Computed values

SrRuO3/t-PbZr0.5Ti0.5O3 (P4mm)/SrRuO3 (001) junction with SrO-terminated electrodes at zero bias (short circuit), 17 cation planes thick, ending in (Zr,Ti)O2, ordered alloy, cubic perovskite SrRuO3 strained to fit the film, abrupt single-domain model by r2SCAN+rVV10 (remark: not checked against measurements) -> out-of-plane strain in the film's middle (relative to the bulk at the same in-plane lattice) -1.5 %, mean out-of-plane polar cation-anion offset in the bulk 0.42 Å